DFT results

At the transition-state theory on r²SCAN+rVV10 level, the reaction C7H18NSi* + H2O → SiMe3(NEt2) + OH* at a full inhibitor layer of (diethylamino)trimethylsilane (bound by SiMe3(NEt2) → SiC7H18N* + ½ H2; 1.9 per nm²) on clean (0001) facet of Ru (A = 1.57 nm², P = 10 Pa) (remark: this method missed its lab check on layers' densities and losses) shows a log10 of the backward rate constant (s⁻¹) at 250 °C of 1.8 and a log10 of the reaction probability per surface collision at 250 °C of -8.0.